Simulation summary

Q: What does LAK on r2SCAN geometries give for an In atom (with a share of the trapped electrons; neighbours O at 2.10, 2.18 and 2.29 Å; nearest metal Ga at 2.64 Å; 1.36 Å from the defect) at an O vacancy (charge 0; the missing O was bonded to 1 In, 1 Ga and 1 Zn; nearest metals In at 1.4 Å, Ga at 1.6 Å, Zn at 2.3 Å, Zn at 2.8 Å and Zn at 3.0 Å) in amorphous InGaZnO4 (remark: such values missed their lab check, which had only other elements; a learned potential made the glass)?
A: The quadrupole coupling C_Q of ¹¹⁵In is 321 MHz and the field-gradient asymmetry η is 0.87.